Computed values

According to DFT (PBEsol), Ca3 Cu1 N2 S1 [P4/mmm] has a density of states within about 0.4 eV of the Fermi level of 0.464 states/eV per atom, a spin polarisation near the Fermi level of -8.15 % and a largest spin moment on one atom of 0.083 μB.
According to hybrid DFT (HSE06), the (010) surface of Al1 Bi1 Te3 [P2_1/m] (thickness t = 12.4 Å) has a calculated band gap of 1.7 eV.